Relaxed structures from a DFT study of SiMe4 adsorbed on bare bixbyite Y2O3(111)

They can include metastable forms and reference structures, such as a clean host or a free molecule. Learned potentials proposed many of the starting structures, and made any amorphous part.

A slab (C4H12O72SiY48), relaxed in r2SCAN+rVV10 with the first 40 atoms held:
137
Lattice="14.9658 0 0 -7.4829 12.9608 0 0 0 29" pbc="T T F"
O -0.028 6.558 5
O -1.793 9.699 5
O 1.81 9.658 5.001
O 3.585 6.307 5.317
O -3.818 6.697 5.316
O 0.222 12.912 5.317
O 9.199 3.11 5.449
O 7.665 6.412 5.45
O 10.955 0.029 5.457
O 5.573 3.434 5.451
O 2.027 3.454 5.459
O 9.457 9.473 5.458
Y 7.277 2.026 5.811
Y 9.565 5.29 5.811
Y 5.596 5.64 5.811
Y -0.003 8.639 5.75
Y -1.866 5.791 5.893
Y 3.393 8.45 5.894
Y -1.538 11.675 5.894
Y 11.103 2.109 6.04
Y 3.754 2.286 6.041
Y 1.62 5.535 6.039
Y 7.582 8.562 6.041
Y -3.504 8.785 6.039
Y 1.873 11.597 6.039
Y 0.318 2.337 6.259
Y -5.621 11.512 6.259
Y 5.294 12.068 6.259
O 1.976 0.774 6.368
O 13.301 1.325 6.368
O 7.161 10.857 6.368
O 5.379 0.816 6.641
O 11.563 4.25 6.64
O 5.496 7.889 6.642
O -0.355 4.382 6.806
O 3.86 10.463 6.805
O -3.515 11.072 6.805
O -1.696 7.598 7.076
O 1.743 7.694 7.076
O -0.058 10.624 7.076
O 7.55 2.286 7.976
O 5.678 5.273 7.979
O 9.208 5.404 7.978
O 10.998 1.9 8.213
O 3.625 2.485 8.215
O 7.82 8.573 8.213
O 0.289 2.11 8.441
O 2.006 5.128 8.361
O -4.048 8.655 8.358
O -5.803 11.65 8.439
O 2.033 12.134 8.356
O 5.504 12.155 8.44
Y 2.135 0.876 8.835
Y 5.577 1.34 8.809
Y 13.132 1.408 8.843
Y 11.014 4.162 8.808
Y 5.852 7.455 8.807
Y 7.169 10.669 8.832
Y -0.004 4.319 9.019
Y 7.48 4.32 9.014
Y -3.745 10.8 9.016
Y 3.735 10.795 9.02
Y 9.11 1.183 9.214
Y 3.948 4.477 9.225
Y 1.827 7.229 9.204
Y 9.384 7.299 9.225
Y -2.139 7.762 9.199
Y 0.309 10.93 9.203
O -0.296 6.526 9.601
O 1.972 9.441 9.603
O -1.689 9.949 9.592
O -2.014 3.509 9.682
O 5.446 9.461 9.676
O -3.441 12.945 9.68
O 7.139 0.069 9.818
O 11.337 6.154 9.821
O 3.969 6.739 9.821
O 5.754 3.237 10.059
O 9.281 3.37 10.051
O 7.408 6.356 10.057
O 13.21 0.943 10.97
O 1.69 1.037 10.962
O 7.535 10.973 10.958
O 0.348 4.254 11.233
O -3.972 10.53 11.231
O 3.621 11.128 11.228
O 9.464 0.76 11.37
O 3.398 4.387 11.398
O 9.584 7.823 11.395
O 0.31 10.752 11.64
O 1.668 7.308 11.657
O -1.976 7.867 11.674
Y -0.318 6.301 11.78
Y 2.177 9.53 11.795
Y -1.866 10.088 11.769
Y 7.383 0.081 11.989
Y -1.63 3.098 11.999
Y 11.21 6.353 11.993
Y 3.859 6.53 11.99
Y 5.604 9.998 11.988
Y -3.984 12.813 11.996
Y 1.859 2.845 12.141
Y 9.015 9.924 12.138
Y 11.545 0.178 12.159
Y 9.366 2.998 12.216
Y 5.395 3.349 12.224
Y 7.685 6.61 12.222
Y 7.474 12.958 12.283
O 7.298 2.227 12.595
O -2.031 5.184 12.58
O 9.39 5.206 12.587
O 5.763 5.527 12.591
O 4.005 8.609 12.599
O -1.975 12.124 12.592
O 3.813 1.94 12.721
O 11.369 2.328 12.73
O 7.256 8.685 12.719
O 0.022 2.078 13.04
O -5.696 11.898 13.036
O 5.67 11.928 13.042
H 2.017 11.935 13.406
H 0.529 9.283 13.942
H 3.461 11.626 14.402
C 2.427 11.995 14.424
H 2.18 8.838 14.496
H 9.921 0.085 14.732
C 1.207 9.243 14.806
H -0.852 11.805 14.784
H 0.772 8.525 15.506
Si 1.369 10.951 15.584
C -0.32 11.728 15.741
H -0.251 12.737 16.157
H -0.957 11.146 16.413
H 3.215 10.356 17.118
C 2.232 10.818 17.229
H 2.377 11.803 17.678
H 1.654 10.215 17.933

A slab (C4H12O72SiY48), relaxed in r2SCAN+rVV10 with the first 40 atoms held:
137
Lattice="14.9658 0 0 -7.4829 12.9608 0 0 0 29" pbc="T T F"
O -0.028 6.558 5
O -1.793 9.699 5
O 1.81 9.658 5.001
O 3.585 6.307 5.317
O -3.818 6.697 5.316
O 0.222 12.912 5.317
O 9.199 3.11 5.449
O 7.665 6.412 5.45
O 10.955 0.029 5.457
O 5.573 3.434 5.451
O 2.027 3.454 5.459
O 9.457 9.473 5.458
Y 7.277 2.026 5.811
Y 9.565 5.29 5.811
Y 5.596 5.64 5.811
Y -0.003 8.639 5.75
Y -1.866 5.791 5.893
Y 3.393 8.45 5.894
Y -1.538 11.675 5.894
Y 11.103 2.109 6.04
Y 3.754 2.286 6.041
Y 1.62 5.535 6.039
Y 7.582 8.562 6.041
Y -3.504 8.785 6.039
Y 1.873 11.597 6.039
Y 0.318 2.337 6.259
Y -5.621 11.512 6.259
Y 5.294 12.068 6.259
O 1.976 0.774 6.368
O 13.301 1.325 6.368
O 7.161 10.857 6.368
O 5.379 0.816 6.641
O 11.563 4.25 6.64
O 5.496 7.889 6.642
O -0.355 4.382 6.806
O 3.86 10.463 6.805
O -3.515 11.072 6.805
O -1.696 7.598 7.076
O 1.743 7.694 7.076
O -0.058 10.624 7.076
O 7.557 2.278 7.977
O 5.687 5.274 7.975
O 9.208 5.4 7.977
O 10.996 1.897 8.214
O 3.626 2.48 8.212
O 7.817 8.575 8.214
O 0.29 2.112 8.441
O 2.003 5.127 8.355
O -4.05 8.656 8.358
O -5.803 11.65 8.441
O 2.033 12.135 8.358
O 5.504 12.157 8.439
Y 2.135 0.877 8.839
Y 5.578 1.336 8.808
Y 13.136 1.412 8.832
Y 11.012 4.16 8.807
Y 5.845 7.455 8.812
Y 7.169 10.669 8.836
Y -0.002 4.324 9.022
Y 7.481 4.317 9.014
Y -3.745 10.799 9.019
Y 3.739 10.798 9.017
Y 9.11 1.179 9.224
Y 3.95 4.476 9.211
Y 1.825 7.224 9.205
Y 9.379 7.299 9.221
Y -2.142 7.76 9.201
Y 0.307 10.927 9.2
O -0.301 6.526 9.6
O 1.974 9.445 9.591
O -1.687 9.948 9.6
O -2.012 3.509 9.678
O 5.444 9.464 9.681
O -3.441 12.945 9.683
O 7.142 0.061 9.822
O 11.329 6.152 9.817
O 3.962 6.735 9.821
O 5.761 3.231 10.048
O 9.283 3.363 10.056
O 7.405 6.354 10.054
O 13.219 0.944 10.96
O 1.689 1.042 10.968
O 7.531 10.975 10.964
O 0.347 4.266 11.243
O -3.977 10.528 11.233
O 3.62 11.13 11.233
O 9.464 0.745 11.394
O 3.404 4.362 11.356
O 9.574 7.822 11.391
O 1.653 7.321 11.636
O -1.996 7.861 11.664
O 0.315 10.735 11.672
Y -0.33 6.314 11.792
Y 2.183 9.524 11.771
Y -1.869 10.083 11.779
Y 7.379 0.072 11.993
Y -1.629 3.103 11.985
Y 11.195 6.352 11.986
Y 3.837 6.505 12.006
Y 5.599 9.994 11.999
Y -3.986 12.815 12
Y 11.567 0.185 12.139
Y 1.866 2.855 12.146
Y 9.012 9.923 12.141
Y 9.363 2.996 12.222
Y 5.393 3.344 12.212
Y 7.674 6.609 12.22
Y 14.963 0.001 12.288
O 7.294 2.221 12.586
O -2.049 5.176 12.578
O 9.378 5.203 12.588
O 5.755 5.519 12.582
O 4 8.593 12.586
O -1.981 12.124 12.581
O 3.809 1.942 12.736
O 11.375 2.328 12.721
O 7.253 8.684 12.725
O 0.018 2.087 13.048
O -5.699 11.898 13.04
O 5.666 11.939 13.038
H 1.973 5.247 13.52
H -0.961 6.261 14.343
H 0.331 7.528 14.341
C 2.38 5.307 14.539
H 3.061 6.166 14.595
H 2.961 4.403 14.745
C -0.215 6.796 14.95
H -0.143 3.429 15.156
H -0.782 7.364 15.692
Si 0.963 5.571 15.765
C 0.098 3.957 16.085
H -0.833 4.113 16.636
H 0.727 3.289 16.681
H 2.154 7.268 17.136
C 1.673 6.306 17.327
H 2.422 5.644 17.768
H 0.894 6.465 18.075

A slab (C4H12O72SiY48), relaxed in r2SCAN+rVV10 with the first 40 atoms held:
137
Lattice="14.9658 0 0 -7.4829 12.9608 0 0 0 29" pbc="T T F"
O -0.028 6.558 5
O -1.793 9.699 5
O 1.81 9.658 5.001
O 3.585 6.307 5.317
O -3.818 6.697 5.316
O 0.222 12.912 5.317
O 9.199 3.11 5.449
O 7.665 6.412 5.45
O 10.955 0.029 5.457
O 5.573 3.434 5.451
O 2.027 3.454 5.459
O 9.457 9.473 5.458
Y 7.277 2.026 5.811
Y 9.565 5.29 5.811
Y 5.596 5.64 5.811
Y -0.003 8.639 5.75
Y -1.866 5.791 5.893
Y 3.393 8.45 5.894
Y -1.538 11.675 5.894
Y 11.103 2.109 6.04
Y 3.754 2.286 6.041
Y 1.62 5.535 6.039
Y 7.582 8.562 6.041
Y -3.504 8.785 6.039
Y 1.873 11.597 6.039
Y 0.318 2.337 6.259
Y -5.621 11.512 6.259
Y 5.294 12.068 6.259
O 1.976 0.774 6.368
O 13.301 1.325 6.368
O 7.161 10.857 6.368
O 5.379 0.816 6.641
O 11.563 4.25 6.64
O 5.496 7.889 6.642
O -0.355 4.382 6.806
O 3.86 10.463 6.805
O -3.515 11.072 6.805
O -1.696 7.598 7.076
O 1.743 7.694 7.076
O -0.058 10.624 7.076
O 7.549 2.288 7.974
O 5.679 5.275 7.978
O 9.208 5.406 7.977
O 10.999 1.9 8.211
O 3.625 2.482 8.214
O 7.819 8.575 8.214
O 0.289 2.11 8.441
O 2.006 5.127 8.358
O -4.05 8.655 8.358
O -5.804 11.65 8.439
O 2.035 12.132 8.355
O 5.502 12.157 8.441
Y 2.136 0.875 8.836
Y 5.582 1.335 8.812
Y 13.132 1.411 8.837
Y 11.013 4.163 8.807
Y 5.851 7.457 8.807
Y 7.169 10.671 8.832
Y -0.003 4.319 9.019
Y 7.48 4.321 9.014
Y -3.745 10.8 9.016
Y 3.733 10.798 9.022
Y 9.108 1.182 9.212
Y 3.949 4.474 9.221
Y 1.827 7.227 9.201
Y 9.383 7.3 9.225
Y -2.14 7.763 9.199
Y 0.307 10.93 9.205
O -0.295 6.526 9.6
O 1.977 9.438 9.601
O -1.692 9.947 9.589
O -2.013 3.508 9.682
O 5.444 9.465 9.678
O -3.441 12.944 9.681
O 7.146 0.065 9.819
O 11.336 6.154 9.822
O 3.967 6.737 9.817
O 9.282 3.373 10.048
O 5.754 3.237 10.053
O 7.406 6.358 10.057
O 13.213 0.942 10.967
O 1.69 1.036 10.963
O 7.533 10.977 10.96
O 0.348 4.253 11.233
O -3.973 10.532 11.232
O 3.609 11.13 11.244
O 9.48 0.766 11.36
O 3.399 4.382 11.391
O 9.582 7.824 11.395
O 0.307 10.729 11.631
O 1.667 7.303 11.665
O -1.978 7.866 11.672
Y -0.32 6.301 11.779
Y 2.173 9.521 11.792
Y -1.863 10.089 11.769
Y 7.406 0.072 12.008
Y -1.627 3.103 11.999
Y 11.209 6.355 11.993
Y 3.861 6.521 11.986
Y 5.605 9.999 11.985
Y -3.977 12.813 11.998
Y 11.557 0.191 12.145
Y 1.862 2.844 12.14
Y 9.016 9.925 12.138
Y 9.367 3 12.211
Y 5.4 3.344 12.22
Y 7.684 6.611 12.222
Y 7.479 12.959 12.287
O 7.302 2.227 12.579
O -2.032 5.184 12.581
O 9.389 5.207 12.586
O 5.764 5.522 12.588
O 4.02 8.6 12.575
O -1.965 12.127 12.587
O 3.813 1.94 12.724
O 11.374 2.329 12.734
O 7.256 8.688 12.72
O 0.023 2.078 13.039
O -5.694 11.899 13.038
O 5.662 11.934 13.048
H 1.857 12.075 13.546
H 2.592 9.032 14.353
H 0.815 9.362 14.413
H 0.372 12.279 14.521
C 1.469 12.319 14.545
H 9.258 0.374 14.805
C 1.751 9.349 14.988
H 4.484 11.29 15.137
H 1.641 8.566 15.743
Si 2.087 11.026 15.778
C 3.909 11.26 16.071
H 4.1 12.197 16.6
H 4.314 10.45 16.682
H 0.031 11.04 17.174
C 1.098 11.2 17.351
H 1.217 12.197 17.782
H 1.423 10.476 18.102

A slab (C4H12O72SiY48), relaxed in r2SCAN+rVV10 with the first 40 atoms held:
137
Lattice="14.9658 0 0 -7.4829 12.9608 0 0 0 29" pbc="T T F"
O -0.028 6.558 5
O -1.793 9.699 5
O 1.81 9.658 5.001
O 3.585 6.307 5.317
O -3.818 6.697 5.316
O 0.222 12.912 5.317
O 9.199 3.11 5.449
O 7.665 6.412 5.45
O 10.955 0.029 5.457
O 5.573 3.434 5.451
O 2.027 3.454 5.459
O 9.457 9.473 5.458
Y 7.277 2.026 5.811
Y 9.565 5.29 5.811
Y 5.596 5.64 5.811
Y -0.003 8.639 5.75
Y -1.866 5.791 5.893
Y 3.393 8.45 5.894
Y -1.538 11.675 5.894
Y 11.103 2.109 6.04
Y 3.754 2.286 6.041
Y 1.62 5.535 6.039
Y 7.582 8.562 6.041
Y -3.504 8.785 6.039
Y 1.873 11.597 6.039
Y 0.318 2.337 6.259
Y -5.621 11.512 6.259
Y 5.294 12.068 6.259
O 1.976 0.774 6.368
O 13.301 1.325 6.368
O 7.161 10.857 6.368
O 5.379 0.816 6.641
O 11.563 4.25 6.64
O 5.496 7.889 6.642
O -0.355 4.382 6.806
O 3.86 10.463 6.805
O -3.515 11.072 6.805
O -1.696 7.598 7.076
O 1.743 7.694 7.076
O -0.058 10.624 7.076
O 7.557 2.28 7.977
O 5.688 5.273 7.975
O 9.211 5.402 7.979
O 10.997 1.899 8.214
O 3.626 2.48 8.212
O 7.819 8.575 8.215
O 0.29 2.109 8.439
O 2.006 5.125 8.354
O -4.05 8.655 8.359
O -5.804 11.651 8.441
O 2.035 12.135 8.359
O 5.503 12.156 8.441
Y 2.135 0.877 8.839
Y 5.579 1.337 8.808
Y 13.134 1.411 8.834
Y 11.015 4.161 8.809
Y 5.851 7.455 8.809
Y 7.169 10.669 8.836
Y 0 4.318 9.017
Y 7.483 4.317 9.015
Y -3.745 10.8 9.018
Y 3.735 10.795 9.021
Y 9.11 1.18 9.224
Y 3.951 4.475 9.213
Y 1.829 7.226 9.203
Y 9.382 7.299 9.226
Y -2.142 7.763 9.198
Y 0.308 10.928 9.203
O -0.305 6.52 9.592
O 1.973 9.445 9.595
O -1.689 9.948 9.597
O -2.011 3.509 9.681
O 5.445 9.462 9.681
O -3.441 12.945 9.681
O 7.142 0.065 9.821
O 11.335 6.154 9.824
O 3.97 6.734 9.813
O 5.76 3.233 10.051
O 9.285 3.364 10.056
O 7.408 6.354 10.058
O 13.22 0.944 10.963
O 1.692 1.045 10.968
O 7.531 10.974 10.963
O 0.351 4.26 11.235
O -3.977 10.529 11.232
O 3.615 11.125 11.239
O 9.466 0.747 11.394
O 3.406 4.37 11.367
O 9.58 7.821 11.397
O 1.663 7.309 11.606
O -1.979 7.865 11.676
O 0.311 10.742 11.655
Y -0.321 6.305 11.769
Y 2.174 9.52 11.786
Y -1.868 10.088 11.777
Y 7.38 0.073 11.992
Y -1.624 3.103 11.996
Y 11.205 6.353 11.994
Y 3.847 6.511 11.99
Y 5.598 9.995 11.998
Y -3.986 12.816 11.999
Y 11.567 0.184 12.139
Y 9.012 9.923 12.141
Y 1.866 2.857 12.152
Y 9.365 2.996 12.222
Y 5.394 3.345 12.217
Y 7.68 6.608 12.224
Y -0.002 0.002 12.287
O 7.297 2.224 12.586
O -2.031 5.185 12.584
O 9.387 5.204 12.59
O 5.757 5.523 12.591
O 4.001 8.593 12.591
O -1.98 12.127 12.582
O 3.812 1.942 12.732
O 11.377 2.328 12.722
O 7.253 8.684 12.723
O 0.022 2.084 13.045
O -5.697 11.898 13.04
O 5.666 11.938 13.038
H 1.859 5.476 13.523
H 0.583 8.462 13.863
H 2.25 8.681 14.473
C 2.204 5.525 14.565
H 3.267 5.798 14.586
H -1.042 5.916 14.695
C 1.217 8.44 14.757
H 2.129 4.518 14.988
H 0.85 9.21 15.439
Si 1.175 6.744 15.579
C -0.58 6.115 15.671
H -0.617 5.169 16.22
H -1.221 6.826 16.2
H 2.959 7.279 17.212
C 1.943 6.884 17.273
H 1.992 5.912 17.769
H 1.364 7.554 17.913
